DFT results

Formula  Symmetry  Case  Method  Result
hexagonal C18F4Y  P-62m  -  a learned potential, on a structure that the potential relaxed and DFT didn't  MLIP-relaxed volume (no DFT relaxation) 10.42 A^3/atom; MLIP formation energy (MLIP-relaxed structure, no DFT relaxation) -0.747 eV/atom; machine-learned force field energy above the hull of competing phases (MLFF-optimised geometry, not optimised by DFT) 143 meV atom⁻¹
orthorhombic Bi2Cs5PSn  Pnma  temperature: 300  r2SCAN+rVV10  lattice thermal conductivity along the c axis at 300 K (BTE, r2SCAN) 0.25 W/m·K